First-principles data

According to GAM, Ge1 Mg2 N4 Si1 (No. 82) has a volume of 11.4 Å³/atom.